DFT results

HSE06 run on o-FeLuO3 finished: computed smallest valence-to-conduction band separation at the same k-point = 3.70 eV; vs measured: optical gap 2.06 eV (orthorhombic perovskite, powder, direct-transition Tauc fit, UV-vis absorbance)
r2SCAN run on Sr2NiPd3Ga4 (space group P-4m2) finished: formation energy from the elements = -0.65 eV/atom